Computed values

Compound	System	Method	Remark	Result
beta-Si3N4	complex of the oxygen interstitial and a carbon dopant on a nitrogen site, charge +1, on the N site with 3 Si at 1.73 Å, atom: Si with 1 O at 1.62 Å and 3 N at 1.67 to 1.70 Å, 1.6 Å from the defect	HSE06 ΔSCF on r2SCAN geometries	such values missed their lab check; the frozen core may make Si's shifts 10 to 20% too large	Si 2p core-level binding energy shift from the defect-free crystal 0.92 eV
the reaction NH* + O* → OH* + N* on Mo(321)	-	rev-vdW-DF2	-	length of the breaking N-H bond in the transition state 1.37 Å; d(H–O) at the transition state for the incipient bond 1.20 Å; magnitude of the imaginary vibrational wavenumber at the saddle point, slab kept rigid 1369 cm⁻¹; q_Bader(ads) at the TS -1.85 e; zero-point energy contribution to the forward activation barrier -0.12 eV